Simulation summary

## GaCo2Ti (Fm-3m), substitutional scandium on the titanium site, 1 out of 8
PBEsol results
a-axis lattice constant: 5.768 Å
average distance from the dopant site to its 8 nearest neighbors: 2.553 Å
ΔV/V (per-atom volumes): 0.787 %

## tetragonal CdCu2GeSe4, substitutional gallium on the germanium site, 1 out of 4
r²SCAN results
a-axis lattice constant: 5.751 Å
length of lattice vector c: 11.16 Å
average distance from the dopant site to its 4 nearest neighbors: 2.416 Å
ΔV/V (per-atom volumes): -0.082 %

## Ga6In2P7As (Cm)
PBEsol results
a-axis lattice constant: 13.67 Å
lattice constant b: 7.879 Å
length of lattice vector c: 7.887 Å

## SnSiGe2 (P-4m2), substitutional carbon on the germanium site (next to 4 Si), 1 out of 16
r²SCAN results
a-axis lattice constant: 4.071 Å
length of lattice vector c: 11.49 Å
average distance from the dopant site to its 4 nearest neighbors: 2.038 Å
ΔV/V (per-atom volumes): -4.012 %

## rutile VO2, substitutional selenium on the oxygen site, dopant: Se, 6.25%
r²SCAN results
a-axis lattice constant: 4.858 Å
length of lattice vector c: 2.864 Å
average distance from the dopant site to its 3 nearest neighbors: 2.448 Å
ΔV/V (per-atom volumes): 13.90 %

## TaO2 (I4_1/a), substitutional niobium on the tantalum site, 1 out of 8
r²SCAN results
a-axis lattice constant: 9.689 Å
length of lattice vector c: 5.963 Å
average distance from the dopant site to its 6 nearest neighbors: 2.089 Å
ΔV/V (per-atom volumes): 0.052 %

## ZrHfCr2N4 (R3m)
PBEsol results
a-axis lattice constant: 3.111 Å
length of lattice vector c: 57.38 Å

## Hf3S3Se2Te, freestanding sheet
HSE06 results
a-axis lattice constant: 3.730 Å
lattice constant b: 19.34 Å
distance between the outermost atomic planes: 3.432 Å

## Hg2Cd3STe4 (P1)
r²SCAN results
a-axis lattice constant: 4.548 Å
lattice constant b: 6.396 Å
length of lattice vector c: 12.04 Å

## NiAl2O4 (Fd-3m), Mg substituting for Ni, 1 in 4
PBEsol results
a-axis lattice constant: 8.079 Å
average distance from the dopant site to its 4 nearest neighbors: 1.946 Å
ΔV/V (per-atom volumes): 0.371 %

## Nb3SiC (Cmcm), substitutional nitrogen on the carbon site, 1 out of 6
r²SCAN results
a-axis lattice constant: 3.329 Å
lattice constant b: 10.42 Å
length of lattice vector c: 8.266 Å
average distance from the dopant site to its 6 nearest neighbors: 2.202 Å
ΔV/V (per-atom volumes): -0.358 %

## Cd5MgTe6 (P2), substitutional zinc on the cadmium site (site 3 of 3), 1 out of 10
r²SCAN results
a-axis lattice constant: 6.532 Å
lattice constant b: 6.532 Å
length of lattice vector c: 10.22 Å
average distance from the dopant site to its 4 nearest neighbors: 2.682 Å
ΔV/V (per-atom volumes): -1.683 %

## Cu2CdGeSe2Te2 (Fmm2)
r²SCAN results
a-axis lattice constant: 8.446 Å
lattice constant b: 8.491 Å
length of lattice vector c: 11.52 Å

## KTiS2 (R3m)
r²SCAN results
a-axis lattice constant: 3.586 Å
length of lattice vector c: 22.17 Å
crystal density: 3.048 g/cm³
average nearest-neighbor distance: 2.637 Å
minimum interatomic distance: 2.495 Å

## SnIn3Sc12 (P4/mmm)
r²SCAN results
a-axis lattice constant: 4.523 Å
length of lattice vector c: 18.07 Å

## Sn3AgRh4Sr2 (P-4m2)
r²SCAN results
a-axis lattice constant: 4.467 Å
length of lattice vector c: 10.91 Å

## W2Ta2S7Te (P3m1)
r2SCAN+D3(BJ) results
a-axis lattice constant: 3.287 Å
length of lattice vector c: 25.07 Å

## In5N3P2 (R3m)
r²SCAN results
a-axis lattice constant: 3.767 Å
length of lattice vector c: 47.03 Å

## NiCo3Pt (Cm)
r²SCAN results
a-axis lattice constant: 4.482 Å
lattice constant b: 2.582 Å
length of lattice vector c: 10.42 Å
crystal density: 11.99 g/cm³
average nearest-neighbor distance: 2.480 Å
avg. distance from Pt to its 12 NNs: 2.626 Å

## GaAgSeTe (I2_12_12_1), substitutional copper on the silver site, dopant: Cu, 12.5%
HSE06 results
a-axis lattice constant: 6.087 Å
lattice constant b: 6.261 Å
length of lattice vector c: 11.57 Å
average distance from the dopant site to its 4 nearest neighbors: 2.593 Å
ΔV/V (per-atom volumes): -1.400 %

## Al2Ga5InN8 (Cm), substitutional oxygen on the nitrogen site (site 1 of 8), 1 out of 16
r²SCAN results
a-axis lattice constant: 21.66 Å
lattice constant b: 3.209 Å
length of lattice vector c: 5.585 Å
average distance from the dopant site to its 4 nearest neighbors: 2.046 Å
ΔV/V (per-atom volumes): 0.995 %

## VTi2Si2 (P4/mbm)
r²SCAN results
a-axis lattice constant: 6.450 Å
length of lattice vector c: 3.476 Å

## CdPb5Se3Te3 (Pmm2), substitutional aluminum on the lead site (site 3 of 5), 1 out of 10
r²SCAN results
a-axis lattice constant: 4.407 Å
lattice constant b: 6.219 Å
length of lattice vector c: 13.24 Å
average distance from the dopant site to its 6 nearest neighbors: 2.873 Å
ΔV/V (per-atom volumes): -3.331 %

## Ga5Al2As3Sb4 (Imm2)
r²SCAN results
a-axis lattice constant: 4.212 Å
lattice constant b: 29.53 Å
length of lattice vector c: 5.918 Å

## Ti4Co7Ge6 (Im-3m), Sb substituting for Co (6-fold site), 1 in 14
r²SCAN results
a-axis lattice constant: 7.791 Å
average distance from the dopant site to its 6 nearest neighbors: 2.614 Å
ΔV/V (per-atom volumes): 8.051 %

## ZnCd3SSe3 (Pm), substitutional indium on the cadmium site (site 1 of 3), 1 out of 12
r²SCAN results
a-axis lattice constant: 6.940 Å
lattice constant b: 4.185 Å
length of lattice vector c: 7.330 Å
average distance from the dopant site to its 4 nearest neighbors: 2.618 Å
ΔV/V (per-atom volumes): 1.221 %

## YbMgGe (Pnma)
r²SCAN results
a-axis lattice constant: 7.301 Å
lattice constant b: 4.365 Å
length of lattice vector c: 8.395 Å

## SnPt2Sr2 (P-1)
r²SCAN results
a-axis lattice constant: 5.906 Å
lattice constant b: 5.907 Å
length of lattice vector c: 8.442 Å

## Mo2WTa2Si3 (C2/c), substitutional lead on the tantalum site, 1 out of 8
r²SCAN results
a-axis lattice constant: 11.05 Å
lattice constant b: 9.748 Å
length of lattice vector c: 5.056 Å
average distance from the dopant site to its 15 nearest neighbors: 3.004 Å
ΔV/V (per-atom volumes): 1.747 %

## LaMg9Ca2 (C2/m), substitutional copper on the magnesium site (site 3 of 3), 1 out of 27
r²SCAN results
a-axis lattice constant: 10.51 Å
lattice constant b: 6.163 Å
length of lattice vector c: 10.50 Å
average distance from the dopant site to its 7 nearest neighbors: 2.888 Å
ΔV/V (per-atom volumes): -1.972 %

## brownmillerite AlMnCa2O5, substitutional nitrogen on the oxygen site (next to 2 Al), 1 out of 20
r²SCAN results
a-axis lattice constant: 14.12 Å
lattice constant b: 5.614 Å
length of lattice vector c: 5.351 Å
average distance from the dopant site to its 2 nearest neighbors: 1.790 Å
ΔV/V (per-atom volumes): -1.097 %

## AlCuTi2 (P3m1), substitutional silicon on the aluminum site (next to 6 Al, 3 Cu and 3 Ti), 1 out of 8
r²SCAN results
a-axis lattice constant: 2.846 Å
length of lattice vector c: 17.52 Å
average distance from the dopant site to its 12 nearest neighbors: 2.725 Å
ΔV/V (per-atom volumes): -0.396 %